Computed values

| Formula | Space group | System | Theory | Remark | Result |
|---|---|---|---|---|---|
| SiC | P63mc | In on Si's site at the Si core of the Frank partial of vacancy type, 4H polytype, Burgers vector 1/4[0001], line along ⟨11-20⟩, fault plane (0001), lowest core structure found, one defect per 12.3 Å of line | r2SCAN | this method missed its lab check in Si; the clean core has a lower form, which was corrected for | dislocation binding energy with the Fermi level at the middle of the band gap, positive if attractive, defect charge -1 in the bulk and 0 at the dislocation core 2.08 eV; defect–dislocation binding energy for q = +1, positive for attraction 4.13 eV; defect–dislocation binding energy for q = 0, positive for attraction 3.16 eV; defect–dislocation binding energy for q = -1, positive for attraction 1.87 eV |
| InP | F-43m | interstitial H at the In core of the Lomer edge dislocation, Burgers vector 1/2⟨110⟩, line along ⟨110⟩, glide plane (001), core structure: 5/7 ring, one defect per 16.7 Å of line | HSE06 on r²SCAN geometries | the same calculation in r2SCAN missed its lab check in Si; includes the potential of a charged line, which depends on the cell; the crystal between the cell's cores is strongly sheared | dislocation binding energy for a Fermi level 0.59 eV above the valence band maximum, positive if attractive 1.19 eV; dislocation binding energy for a Fermi level 0.91 eV above the valence band maximum, positive if attractive 1.19 eV |